## Mg4CuAg3Sb4 (P-43m)
DFT-r2SCAN results
density of states within about 0.4 eV of the Fermi energy: 0.105 states/eV per atom
Hill shear modulus: 26.48 GPa
Hill Young's modulus E_H: 70.26 GPa
highest Γ-point phonon frequency of the simulation cell: 201.0 cm^-1
enthalpy of mixing ΔH_mix from the F-43m end members MgAgSb and MgCuSb: 2.781 meV/atom
Voigt-Reuss-Hill Poisson ratio ν_VRH: 0.327

## AlGaSe5 (I-4), at 2 GPa
r2SCAN+D3(BJ)-ATM results
frequency of the lowest Γ-point optical mode (negative values denote imaginary frequencies): 94.28 cm^-1
average high-frequency dielectric constant: 9.725
directionally averaged long-wavelength refractive index: 3.119
optical anisotropy Δn (n_e − n_o): -0.731

## L12 TiPd3 (Pm-3m), +3% uniaxial strain along [111]
LAK results
calculated bandgap energy: 0.00 eV

## Sc2SbAsO6 (R3m)
MACE-MPA-0 (machine-learned potential) results
mean atomic volume: 15.3 Å^3/atom

## CsHI2 (C2/c)
TASK results
calculated bandgap energy: 5.36 eV

## Ag4Zr2Se3S3 (Cm)
PBEsol0+SOC results
mean atomic volume: 22.1 Å^3/atom

## CuSiP2 (I-42d)
DFT-HSE06 results
mean atomic volume: 17.9 Å^3/atom

## Sr2MnO2Cl2 (I4/mmm), +1.6% uniaxial strain along [001]
PET-OMat-S (machine-learned potential) results
elastic strain energy: 0.823 meV/atom
uniaxial stress (+ tensile, − compressive): 0.808 GPa

## AgMg2GaO4 (I-42m), +3.38% shear strain between [001] and [100]
DFT-HSE06 results
frequency of the lowest Γ-point optical mode (negative values denote imaginary frequencies): 90.86 cm^-1

## In3Al2P5 (I-4m2)
GFN1-xTB (tight binding) results
stiffness matrix element C44: 35.92 GPa
Voigt-Reuss-Hill Poisson ratio ν_VRH: 0.323
H_V (empirical estimate): 4.229 GPa
longitudinal wave speed c_L in a polycrystal: 5.334 km s⁻¹
isotropic aggregate V_S: 2.726 km s⁻¹
θ_D from the mean sound velocity: 313.6 K

## NaInO2 (P63/mmc), on the lattice of NaYO2
DFT-PBEsol results
remark: doubtful: two programs disagree under PBEsol
optical anisotropy Δn (n_e − n_o): -0.292

## LiCuSc2Se4 (I-42m)
optB88-vdW results
E_form: -1.27 eV/atom

## InAl5 (Pmmm)
DFT-PBEsol results
mean atomic volume: 17.8 Å^3/atom

## Sn3N4 (R-3m)
DFT-PBEsol results
frequency of the lowest Γ-point optical mode (negative values denote imaginary frequencies): -79.55 cm^-1

## CsCaSb (P4/nmm), on the lattice of CsSrSb
DFT-r2SCAN results
calculated minimum direct band gap: 1.846 eV

## Sc3VO4Br4 (Fmm2), at 3 GPa
CHGNet 0.3.0+D3(BJ) (machine-learned potential) results
remark: without LO-TO splitting
highest Γ-point phonon frequency: 605 cm^-1

## GaGeS (R-3m)
r2SCAN+rVV10 results
mean atomic volume: 22.1 Å^3/atom

## Na2Al2Po3Te (Fmm2)
MS1 results
mean atomic volume: 30.8 Å^3/atom

## In4TeSe2S (Cm)
optPBE-vdW results
E_form: -0.48 eV/atom

## AlSe (Fm-3m)
r2SCAN+SOC results
mean atomic volume: 20.2 Å^3/atom

## CuAu2AsSe4 (I-42m)
DFT-PBEsol results
density of states within about 0.2 eV of the Fermi energy: 0.513 states/eV per atom

## W5Ru3 (Pm), on the lattice of W5Mo3
DFT-PBEsol results
density of states within about 0.2 eV of the Fermi energy: 0.884 states/eV per atom

## CuAu-ordered CuGaSe2
DFT (LDA) results
frequency of the lowest Γ-point optical mode (negative values denote imaginary frequencies): 59.09 cm^-1

## Al3Y (Pm-3m), on the lattice of Mg3Y
DFT-r2SCAN results
density of states within about 0.2 eV of the Fermi energy: 0.526 states/eV per atom
unscreened plasma energy averaged over polarisation directions: 5.924 eV
(ρλ)_avg over directions: 11.69 10⁻¹⁶ Ω m²